First-principles data

r²SCAN gives Li4IrN2 [Immm] a largest atomic moment of 0.07 μB, a magnetisation of 0.02 T, a size of the spin polarisation at Fermi level of 1 % and a lead of parallel spins over the best other order of 1 meV per magnetic atom.

r2SCAN+U+rVV10 predicts that MnCl$_{2}$ [Pnnm, No. 58] has a largest atomic moment of 4.47 μB, a magnetisation of 0.00 T and a lead of parallel spins over the best other order of -32.8 meV per magnetic atom.

r2SCAN+rVV10 gives NaV$_{2}$F$_{6}$ [C2/m, No. 12] (remark: the magnetic order is undecided) a largest atomic moment of 1.88 μB, a magnetisation of 0.52 T and a lead of parallel spins over the best other order of 0.0 meV per magnetic atom.

r²SCAN predicts that FeONBr3 [Cc] has a largest atomic moment of 2.17 μB, a magnetisation of 0.00 T and a lead of parallel spins over the best other order of -6.2 meV per magnetic atom.

PBE gives NbCrAs [Pnma, No. 62] a largest atomic moment of 1.58 μB, a magnetisation of 0.44 T, a size of the spin polarisation at Fermi level of 23 % and a lead of parallel spins over the best other order of 25 meV per magnetic atom.

r²SCAN predicts that Cu$_{2}$ZnTcO$_{6}$ [P1, No. 1] has a largest atomic moment of 0.63 μB.

r²SCAN predicts that Lu2Mn3RuSi4 [C2/m] has a largest atomic moment of 3.22 μB, a magnetisation of 0.02 T, a size of the spin polarisation at Fermi level of 2 % and a lead of parallel spins over the best other order of -32 meV per magnetic atom.

r²SCAN predicts that cubic VFeSb has a largest atomic moment of 1.81 μB, a magnetisation of 0.00 T and a size of the spin polarisation at Fermi level of 97 %.